First-principles data

When ordered Sr0.5Ca0.5MoO4 [I-4m2, no. 119] is calculated with DFT-r2SCAN (remark: signs depend on the cell's orientation), the electronic EO coefficient r13^el is 0.11 pm/V and the electronic EO coefficient r51^el is 0.10 pm/V.

We ran DFT-r2SCAN on Y3InO6 [R-3, no. 148] and found that its Fröhlich α for holes is 5.6 and its Frohlich parameter (electron) is 1.7.

When La2CoMnO6 [P2_1/c, no. 14] is calculated with r²SCAN+U, the vibrational contribution to the free energy at 50 K is 59 meV/atom, the vibrational contribution to the free energy at 100 K is 57 meV/atom, the vibrational contribution to the free energy at 200 K is 47 meV/atom, the vibrational contribution to the free energy at 298 K is 30 meV/atom, the vibrational contribution to the free energy at 600 K is -63 meV/atom and the vibrational contribution to the free energy at 1000 K is -242 meV/atom.

When Cu2AsPO7 [Cm, no. 8] is calculated with r²SCAN and HSE06 (remark: signs depend on the cell's orientation), the piezoelectric tensor component e31 is 0.46 C/m², the piezoelectric tensor component e32 is 0.30 C/m², the piezoelectric tensor component e33 is -0.08 C/m² and the piezoelectric tensor component e35 is -0.07 C/m².

We ran DFT-r2SCAN on GaAl3N4 [Pm] (remark: signs depend on the cell's orientation) and found that its piezo coefficient d11 is 4.0 pC/N, its piezo coefficient d12 is -1.8 pC/N, its piezo coefficient d13 is -1.8 pC/N, its piezo coefficient d15 is 0.0 pC/N, its piezo coefficient d24 is -0.1 pC/N and its piezo coefficient d26 is -2.8 pC/N.

We ran r²SCAN+U on Na2TiCl4 [Pbam] (at 300 K) and found that its a-axis phonon thermal conductivity κph is 0.95 W/mK, its κ_lat (b axis) is 0.96 W/mK and its κ_lat (c axis) is 1.8 W/mK.

We ran DFT-r2SCAN on BaYSi4N7 [P6_3mc, no. 186] and found that its E_above_hull is 0.0 meV/atom, its cohesive energy of the solid is 5.96 eV per atom and its ρ_calc is 4.62 g/cm^3. Measurements on BaYSi4N7 (P63mc) find a density of 4.634 g/cm³ (powder, from X-ray cell).

When NiSbAsO6 [P-31c, no. 163] (temp. 600 K) is calculated with r²SCAN+U, the cubic anharmonic force as a percentage of the harmonic force at classical thermal displacements is 16, the four-phonon percentage of the total scattering rate of heat-carrying phonons is 8 and the 100 × κC/(κP + κC) is 7.